Simulation summary

rev-vdW-DF2 gives thiophene adsorbed on bare NiAl(110) (coverage 1.08 per nm², intact) a shortest adsorbate–surface S–Ni distance of 2.22 Å.
RPBE predicts that H2S adsorbed on bare Ni(111) (coverage 1.20 per nm², intact) (remark: at best metastable, as a reacted form is lower in r2SCAN+rVV10) has a shortest adsorbate–surface S–Ni distance of 2.20 Å.